Computed values

Ge on Al's site next to O on N's site in wurtzite AlN (P63mc) (charge -2, atom: Ge with 3 N at 2.11 to 2.52 Å and 2 Al at 2.70 Å, part of the defect) was studied in PBEsol ΔSCF on r²SCAN geometries (remark: such values missed their lab check), where its ΔE_B(Ge 2p) relative to Ge_Al (q = +1) equals -4.35 eV.

polar o-HfO₂ co-doped on the cation sublattice with Sc (9.38%) and V (9.38%) (zero stress, one Hf₂₆Sc₃V₃O₆₄ special quasirandom structure (SQS)) was studied in r²SCAN+rVV10 (remark: not checked against measurements), where its lattice constant a equals 5.253 Å, its cell parameter b equals 4.986 Å and its c-axis length equals 5.031 Å.

Within harmonic transition-state theory on rev-vdW-DF2, the reaction Cu(Me-amd)* → Cu* + Me-amd* on Al-terminated θ-CuAl2(001) precovered with 16.4 H per nm² (1.46 nm² cell, Me-amd: N,N'-dimethylacetamidinate) (remark: this method missed its lab check on clean surfaces' barriers; the surface itself rearranges; the layer rearranges into a higher form than its reference, and a lower one may exist; an adsorbed state may be short-lived; it may split as it lands; the saddle has no imaginary mode on a rigid slab; the search may have missed a lower arrangement of the layer; may include a further rebuilding of the surface; may be too fast, as any rise to the separated fragments isn't counted) is found to have a log10(k_f/s⁻¹) at 200 °C of 9.7, a log10(k_f/s⁻¹) at 300 °C of 10.3 and a log10(k_f/s⁻¹) at 400 °C of 10.7.

Within r²SCAN+rVV10, a free-standing (-111) film of 6 cation layers cut from monoclinic (P21/c) HfO2 (bare, doped with 2 Sm for Hf and 1 O vacancy per 44 Å² cell, dopants in the second cation layer) (remark: this method missed its lab check; includes a move of the O vacancy to the surface) is found to have a dopant segregation energy referenced to the mid-film site, negative when segregation is favored of -0.522 eV per Sm.

Within r²SCAN on r²SCAN+rVV10 geometries, a surface Ir atom (bonded to H and 9 Ir; 0.1 Å above the adsorbate-free surface's top heavy atom) beside the adsorbed product of the step Et* → CH2=CH2* + H* (earlier: Et is adsorbed alone) on bare Ir(111) (coverage 0.98 per nm²) (remark: the product may have lower forms) is found to have an initial-state Bader charge of Ir (no core hole) of -0.03 e and a Q_Bader of Ir (final state, incl. core-hole charge) of -0.22 e.

The sulfur-carbon pair (SO–CSi) in alpha-quartz SiO₂ (P3₂21) (charge -1, spin 1/2, about C1 symmetry, nucleus: O with 1 C at 1.33 Å and 1 Si at 1.60 Å, 1.33 Å from the atom with the most spin) was studied in r²SCAN on HSE06 geometries (remark: a lower, rearranged state exists), where its ¹⁷O quadrupolar coupling constant C_Q equals -10.1 MHz and its spin-up minus spin-down electron count in the atom's Voronoi cell equals 0.082 electrons.

a Si vacancy near the interface of SiO2 on Si(111) (4.7 Å into the Si from interface 2, at a site bonded to 4 Si) was studied in r2SCAN (remark: one site in one model; the same calculation in HSE06 missed its lab check), where its U_eff (q = 0) equals 0.85 eV and its U_eff (q = -1) equals 0.49 eV.

Sc(N(CH₃)₂)3(g) + CH₃OH(g) → Sc(N(CH₃)₂)2(CH₃O)(g) + HN(CH₃)₂(g) was studied in ωB97X-D3(BJ), where its bond length r(Sc–N) (reactant 1, reacting bond) equals 2.00 Å, its first-reactant Mayer bond order for the Sc–N bond that undergoes reaction equals 0.88, its Hirshfeld partial charge on the Sc atom of the first reactant equals 0.68 e, its d(H–O) of the reacting bond in the second reactant equals 0.96 Å and its Mayer bond order of the second reactant's reacting hydrogen–oxygen bond equals 0.98.

Within HSE06 on r²SCAN geometries, an O atom (bonded to 1 In, 2 Ga and 1 Zn; 3.23 Å from the defect) at an O vacancy holding one H (charge +1; as H on metal; the missing O was bonded to 3 Ga; nearest metals Ga at 1.7 Å, Ga at 1.9 Å, Ga at 2.4 Å, Ga at 3.6 Å and Ga at 3.8 Å) in amorphous InGaZnO_x (In/Ga/Zn molar ratio 1/4/1) (remark: such values missed their lab check; a learned potential made the glass) is found to have a C_Q (e²qQ/h) of ¹⁷O of 2.95 MHz.

Ru(tmm)(CO)3 adsorbed on Al-terminated RuAl(100) precovered with 16.1 H per nm² (1.61 nm² cell, tmm: trimethylenemethane) was studied in rev-vdW-DF2, where its net adsorbate charge (Bader partitioning of the electron density) equals -1.44 e, its change in surface work function after adsorption equals -0.85 eV and its highest harmonic wavenumber of the adsorbate equals 3134 1/cm.

the reaction Ni(Me-amd)2* → Ni(Me-amd)* + Me-amd* on Ni/Si-terminated NiSi(111) precovered with 7.8 Ni per nm² (1.54 nm² cell, Me-amd: N,N'-dimethylacetamidinate) was studied in harmonic transition-state theory on rev-vdW-DF2 (remark: this method missed its lab check on clean surfaces' barriers; the saddle has no imaginary mode on a rigid slab; may be too fast, as any rise to the separated fragments isn't counted), where its log10 of the probability of reaction per surface impingement from the gas at 300 °C equals 0.0.

the Co (100) surface (Fm-3m) (reconstruction not included) was studied in PBEsol (remark: not checked against measurements), where its work function equals 4.8 eV. Experimentally, Co (fcc, Fm-3m) has a work function of 5 eV.

A Ga atom (bonded to 4 O; 3.39 Å from the defect) (the lower in coupling of 2 such) at interstitial H (charge -1; as a hydroxyl; nearest metals Ga at 2.4 Å, Ga at 2.6 Å, Ga at 3.0 Å, Ga at 3.4 Å and Ga at 3.4 Å) in Ga₂O₃ with an amorphous structure was studied in r2SCAN (remark: such values missed their lab check; a learned potential made the glass; metals trap two of the electrons; includes a lasting rearrangement of the glass), where its ⁷¹Ga quadrupole coupling C_Q (eQV_zz/h) equals -20.2 MHz and its EFG asymmetry parameter η equals 0.87.

Zirconium at the aluminum position (ZrAl) in Al₂SbAs (P-4m2) (ordered phase of the alloy) was studied in HSE06 (remark: this method missed its lab check on levels), where its luminescence band width at 300 K for capture of a hole by the defect with charge 0 equals 0.22 eV.

Within HSE06, arsenic at the zinc position (AsZn) in Zn₄SeS₃ (P-43m) (ordered phase of the alloy) (remark: the host's gap may be too narrow) is found to have a (+/0) CTL above the VBM of 1.88 eV, a donor ionization energy (+/0) of 1.15 eV, an acceptor ionization energy (0/-) of 2.46 eV and a (0/-) CTL below the CBM of 0.58 eV.

Within r²SCAN+rVV10, the reaction O-H* + O-Sn(tBu)(NMe2)2* → (O)2Sn(tBu)(NMe2)* + HNMe2 (later ligand exchange; following O-H* + Sn(tBu)(NMe2)3 → O-Sn(tBu)(NMe2)2* + HNMe2; the grafted Sn is bonded to one O of the surface) on hydroxylated rutile SnO₂(110) with 4.7 terminal OH and 4.7 bridging OH per nm² (lateral cell area of 1.29 nm²) (remark: not checked against measurements; sensitive to the slab's thickness) is found to have a reaction energy with products at infinite separation of 0.33 eV, a reaction energy to the separated products at the best site found of 0.16 eV, an energy of reaction to the adsorbed products (desorption not included) of -0.50 eV and an energy required to desorb the gaseous product of 0.83 eV.

Within rev-vdW-DF2//r²SCAN+rVV10, initially bare Si(111), with adatoms and rest atoms (2×2), after adsorbing 7.8 HF per nm² (1.53 nm² cell) (remark: a rebuilt layer, which a real surface needn't reach; r2SCAN+rVV10 missed its lab check on level shifts) is found to have a vacuum level offset between the modified and unmodified surfaces (modified minus unmodified), referenced to the bulk-like region of the slab of 1.00 eV.

an extra Y atom in amorphous LaAlO3 (charge +2, Fermi level at mid-gap, mean over cells' lowest sites) was studied in PBEsol on r²SCAN geometries (remark: not checked against measurements; a learned potential made the glass; charge or spin leaves the guest in some cells), where its dissolution energy relative to bulk Y equals -2.89 eV and its E_sol vs. isolated Y atom equals -7.50 eV.

Pt₂Si (I4/mmm) (under (011)[100] shear, all other stress components relaxed) was studied in r2SCAN, where its length of the most stretched Pt–Si bond at 7.9% shear strain equals 2.558 Å and its length of the most stretched Pt–Si bond at 8.3% shear strain equals 2.562 Å.

Within PBE0-D3(BJ)//ωB97X-D3(BJ), the pre-reactive complex for gas-phase ligand exchange between RhF₆ and SiCl₄ to form RhClF₅ and SiCl₃F (spin quartet) (remark: not checked against measurements) is found to have a ΔH(298 K) relative to separated reactants of -31.2 kJ/mol.

The band of the antisymmetric Hf-O stretch of O bonded to three Hf and Mo (one mode per cell) at the reacting site after the step O-MoO2Cl* + H2O → O-MoO2(OH)* + HCl (earlier: MoO2Cl2 binds at O-H and loses Cl as HCl) on hydroxylated monoclinic HfO2(-111), with 2.3 terminal OH and 2.3 bridging OH per nm² (1.3 nm² cell) was studied in r²SCAN+rVV10 (remark: the product may have lower forms; less sure, as it couples to atoms that were held), where its band composition (share of the assigned motion) equals 70 %.

Within PBEsol, a C adatom on Zr(0001) (remark: the adatom is metastable, as it's lower once it enters or rearranges the surface) is found to have a nearest-neighbor Zr distance at the lowest-energy site of 2.11 Å, a vertical distance above the outermost atom of the clean surface, at the minimum-energy site of 0.21 Å and a Hirshfeld spin moment (absolute value) of the adsorbed atom at its global-minimum adsorption site of 0.00 μB.

Within r2SCAN, Si segregant at the coincidence interface between Ir(111) and β-Si₃N₄(0001) (solute coverage 1 atom per 1.60 nm², 25:3 coincidence cell, 30° rotation, Si₃N₄ strained 3.2% and 3.2%) (remark: this method missed its lab check; an idealized interface, with no sites tried inside the Si3N4; the fracture surfaces are metastable) is found to have a ΔW_sep per solute atom (Rice-Wang), solute on the Ir fracture surface, negative for embrittlement of 0.49 eV and a ΔW_sep per unit area, solute staying with the Ir slab on separation of 0.05 J m⁻².

Within r²SCAN ΔSCF, an O atom (neighbours Zn at 1.86 Å (which has 4 O), Zn at 1.88 Å (4 O), Zn at 1.91 Å (4 O)) in amorphous Ga-Zn oxide (Ga:Zn = 1:2) (defect-free, quenched sample 6) (remark: not checked against measurements; a learned potential made the glass) is found to have an E_B(O 1s) − ⟨E_B(O 1s, defect-free film)⟩ of -0.77 eV.

Within r²SCAN+rVV10, the Pd_6 cluster on a 1T-PtSe₂ monolayer (not reacted with the substrate) (remark: this method missed its lab check; rests on an intact structure that is metastable against reacting with the surface) is found to have an energy of the non-flat (heaped or upright) geometry referenced to the flat-lying geometry of 0.21 eV.

An ordered monolayer of the phosphonic acid C8H19O3P (R-PO(OH)2 → RPO3H* + H*, R = octyl, H* on a surface anion) on bare tetragonal SrTiO3(001), TiO2-ended (2.2 molecules per square nanometre, with 2 in the computational cell) was studied in rev-vdW-DF2 (remark: this kind of calculation missed its lab check; such changes were mostly too negative), where its ΔΦ (vacuum level shift, no band bending) equals -0.67 eV.

Within HSE06, As on N's site next to Mg on Ga's site in wurtzite GaN (P63mc) (charge 0, spin 1/2, about C3v symmetry, nucleus: Ga with 3 N at 1.92 to 1.94 Å and 1 As at 2.29 Å, 2.29 Å from the atom with the most spin, mean of 3 alike) is found to have a ⁶⁹Ga quadrupolar coupling constant C_Q of 13.4 MHz, an EFG asymmetry parameter η of 0.81, a spin-up minus spin-down electron count in the atom's Voronoi cell of 0.015 electrons, a s contribution to the site's PAW-sphere spin magnetisation of -0.002 electrons, a p-projected spin magnetization within the atom's PAW sphere of 0.003 electrons and a d-projected spin magnetization within the atom's PAW sphere of 0.005 electrons.

Within TASK on r²SCAN+rVV10 geometries, a Pca2_1 Hf₀.₅Zr₀.₅O₂(111) ferroelectric capacitor with Pt(111) electrodes under short-circuit boundary conditions (6 cation planes thick, ordered alloy, fcc Pt strained to fit the film, abrupt single-domain model, polarization counted from cubic fluorite, with 1/2 O added and 1/2 H added for each outermost cation at its top interface, at the bottom electrode) (remark: the same calculation in r2SCAN+rVV10 missed its lab check; an electrode reconstructed; includes any change in the interface's bonding) is found to have an electron barrier change ΔΦ_n upon polarization switching (away from the electrode minus toward it) of 0.18 eV.

Within r²SCAN ΔSCF on r²SCAN+rVV10 geometries, a C atom (in C12H33HfN4; bonded to 2 H, N and C; one of 4 alike) of reacted Hf(NEtMe)4 (turned into C12H33HfN4 (with H from the slab, on Ga and O)) on amorphous InGaZnO₄ with a surface OH density of 6.9 nm⁻² (coverage = 0.43/nm2) (remark: its lab check passed, but had no case like this; one small patch, and a learned potential made the glass; the surface is metastable, as it has a lower form; other products may be lower) is found to have a C 1s binding energy (referenced to the vacuum level of the adsorbate-free surface, calibrated to one measured line) of 290.30 eV.

The vacancy-boron pair (VC–BC) in 3C-SiC (3C polytype, charge 0, spin 1/2, about Cs symmetry, nucleus: B with 4 Si at 1.92 to 1.97 Å, part of the defect, 4.62 Å from the atom with the most spin) was studied in PBEsol on HSE06 geometries (remark: not a gapped ground state in this method), where its isotropic ¹¹B hyperfine coupling constant equals 5.13 MHz, its axial part b of the boron-11 hyperfine tensor (where A∥ = a + 2b) equals 0.43 MHz, its ¹¹B quadrupolar coupling constant C_Q equals 0.81 MHz and its spin-up minus spin-down electron count in the atom's Voronoi cell equals 0.004 electrons.

Within PBEsol, the P21/c monoclinic phase of HfO₂ with Sr dopants on 6.25% of cation sites and W co-dopants on 6.25% (zero stress, one Hf₂₈Sr₂W₂O₆₄ special quasirandom structure (SQS)) (remark: not checked against measurements) is found to have a minimum pseudocubic lattice parameter of 5.125 Å, a length of the middle pseudocubic axis of 5.203 Å and a longest cell edge in the pseudocubic setting of 5.284 Å.

Within HSEsol, the zirconium-magnesium pair (ZrIn–MgIn) in bixbyite In₂O₃ (Ia-3) (charge-state-specific ground-state geometry) (remark: not checked against measurements) is found to have a relaxation volume in charge state +1 with the Fermi level at the valence band maximum of -3.9 Å^3 and a relaxation volume in charge state +1 with the Fermi level at the conduction band minimum of 1.7 Å^3.